compound, symmetry, functional, number density of carriers of each sign without doping at 300 K [cm^-3], number density of carriers of each sign without doping at 600 K [cm^-3], number density of carriers of each sign without doping at 900 K [cm^-3]
Ba1 Ga2 H2, "P-3m1, No. 164", HSE06 + spin-orbit coupling, 6.7e+19, 8.1e+19, 1e+20
As1 La1 Te1, "Pnma, No. 62", HSE06 + spin-orbit coupling, 6.4e+15, 9e+17, 6.9e+18